{"formula": "HfZr2SiO8", "sg": "Amm2", "case": "at the lattice parameters of HfZr2TiO8", "xc": "DFT (r2SCAN)", "electron band mass [m0]": 0.80}
{"formula": "HfTiZr2O8", "sg": "I-42m", "xc": "DFT (PBE)", "electron band mass [m0]": 2.93}
{"formula": "NaInGeS4", "sg": "P63", "case": "at 4 GPa", "xc": "DFT (PBE)", "electron band mass [m0]": 0.17}
{"formula": "cubic double perovskite Sr2NiWO6", "xc": "DFT (PBEsol)", "remark": "doubtful", "electron band mass [m0]": 0.66}
{"formula": "Pb3Sn2TiO9", "sg": "Pm", "xc": "DFT (PBEsol)", "electron band mass [m0]": 0.44}
{"formula": "GeTi3O8", "sg": "P312", "case": "[0001] axis strained uniaxially by -3%", "xc": "DFT (PBEsol)", "electron band mass [m0]": 1.52}
{"formula": "GeSi2O6", "sg": "C222", "xc": "DFT (PBE)", "electron band mass [m0]": 0.54}
{"formula": "SnGeS3Se", "sg": "P1", "case": "(001)-plane biaxial strain: +3%, cell clamped out of plane", "xc": "optB86b-vdW", "electron band mass [m0]": 0.39}